[r2SCAN meta-GGA] substitutional Al on an In site with added H near the amorphous HfO2/amorphous In2O3 interface, 3.0 Å into the amorphous In2O3 from interface 1 (remark: one site in one model; the glass itself may hold the carrier; the same calculation in HSE06 missed its lab check): E_t − E_v (+3/+1), a-In2O3 = 0.60 eV